1. the product complex of the gas-phase ligand exchange TiBr4 + In(CH3)3 → Ti(CH3)Br3 + In(CH3)2Br, singlet: ωB97X-D3(BJ) Ti-Br distance (bond that the reaction breaks) 2.61 Å, Ti-Br Mayer bond order (bond that the reaction breaks) 0.65, In-C distance (bond that the reaction breaks) 4.28 Å, In-C Mayer bond order (bond that the reaction breaks) 0.00, Ti-C distance (bond that the reaction forms) 2.02 Å, Ti-C Mayer bond order (bond that the reaction forms) 1.24
2. TiBr2I2 + HI → TiBrI3 + HBr (gas-phase protonolysis): ωB97X-D3(BJ) Ti-Br distance (reacting bond in the first reactant) 2.30 Å, Ti-Br Mayer bond order (reacting bond in the first reactant) 1.24, Hirshfeld charge on the Ti in the first reactant 0.24 e, H-I distance (reacting bond in the second reactant) 1.61 Å, H-I Mayer bond order (reacting bond in the second reactant) 0.99